DFT results

Tl2BeIn4F8 [P-4n2] was studied in r2SCAN+rVV10, where its formation energy equals -2.19 eV/atom.
Within HSE06 with spin–orbit coupling, the junction between GaSb0.8125P0.1875 and Al0.75In0.25P grown on In0.269Ga0.731As(001) is found to have an electron barrier from the first layer into the second of -0.402 eV, a hole barrier from the first layer into the second of 1.45 eV, a computed first layer's gap of 0.775 eV and a computed second layer's gap of 1.83 eV.
Within r2SCAN+rVV10, rock-salt LiI(100)/cubic Mg3NF3(100) is found to have a work of separation of 0.655 J/m², a shortest distance across of 2.13 Å and an interface dipole of 1.27 eV.
rhombohedral GaF3(01-12)/rhombohedral IrF3(01-12) was studied in r2SCAN+rVV10, where its work of separation equals 2.20 J/m², its shortest distance across equals 1.89 Å and its interface dipole equals 0.505 eV.
Within r2SCAN+rVV10 with HSE06 band edges, ML Sb2Te3 on a TiS2 electrode (remark: this method failed a lab check: a barrier's change between two contacts, against spectra) is found to have an electron barrier of 0.562 eV and a hole barrier of 0.172 eV.
Within r2SCAN+rVV10, a Re(0001)/Al2O3(01−12) (corundum type) stack is found to have a spacing of 2.18 Å.
Within r2SCAN+rVV10, ML MoSSe (S side down) on a TaS2 electrode is found to have a unrelaxed work of separation of 0.326 J/m², a spacing of 3.20 Å, a work function of the contact of 6.13 eV and a change of vacuum level on adding the sheet of -0.923 eV.
cubic KCl(100)/tetragonal FeGa3(001) was studied in r2SCAN+rVV10, where its work of separation equals 0.377 J/m², its shortest distance across equals 2.67 Å and its interface dipole equals -1.15 eV.
tetragonal ZnF2(110)/tetragonal BaS3(100) was studied in r2SCAN+rVV10, where its work of separation equals 1.10 J/m², its shortest distance across equals 2.35 Å and its interface dipole equals 0.927 eV.
Within r2SCAN+rVV10, rock-salt KF(100)/c-BN(100), lattice match 2 is found to have a work of separation of 1.24 J/m², a shortest distance across of 1.66 Å and an interface dipole of -5.05 eV.
orthorhombic BaPd(010)/B2 TiRe(110) was studied in r2SCAN+rVV10, where its work of separation equals 1.88 J/m², its shortest distance across equals 2.53 Å and its contact potential equals -2.63 eV.
rock-salt LiF(100)/tetragonal Ba3TiS5(001) was studied in r2SCAN+rVV10 with HSE06 band edges, where its valence offset (film less substrate) equals -6.03 eV and its conduction offset (film less substrate) equals 3.62 eV.
an Ir(001)/zircon-type HfSiO4(100) stack was studied in r2SCAN+rVV10, where its spacing equals 1.93 Å.
scheelite-type CaZnF4(112)/tetragonal TeO2(110) was studied in r2SCAN+rVV10 with HSE06 band edges, where its valence offset (film less substrate) equals -2.77 eV and its conduction offset (film less substrate) equals 0.926 eV.
Within r2SCAN+rVV10, R-3m PdCoO2(0001) on I4/mcm CuAl2(110), fit 2 is found to have a work of separation of 5.69 J/m², a shortest distance across of 2.43 Å and a contact potential of 0.0525 eV.
Within r²SCAN, orthorhombic HfRuRh2In2 [Cmmm] is found to have a density of 11.98 g/cm³, an energy above competing phases of 6 meV/atom, a cohesive energy of 5.39 eV/atom and a states at Fermi level of 0.23 per eV per atom.